When Ba2Fe2O3S2 (space group No. 167) is calculated with DFT-r2SCAN, the mean atomic volume is 22.9 A^3/atom.

We ran r2SCAN+U on SrMnRhO6 (space group No. 149) and found that its formation energy is -1.70 eV/atom.

We ran DFT-r2SCAN on Ta2W3Re2Ni2 (space group I4/mmm) and found that its shear modulus μ is 140 GPa and its Young's modulus E is 364 GPa.

When K3TaSe6 (space group No. 1) is calculated with DFT-PBEsol, the net spin moment is 0.00 μB/atom.